Within PET-OMat-S (machine-learned potential), Si2CSn (space group P2/m) is found to have a V/N of 18.8 Å³ per atom.